{"formula": "Hf₂ZrC₃", "sg": "Immm", "case": "(001) surface plane, 4.9 Å film", "xc": "PBE", "electron work function [eV]": 3.60}
{"formula": "TiPdSi₂", "sg": "P2₁/m", "case": "(010) surface plane, 7.0 Å film", "xc": "PET-MAD-S 1.6 (machine-learned potential)", "γ_surf [J/m2]": 1.28}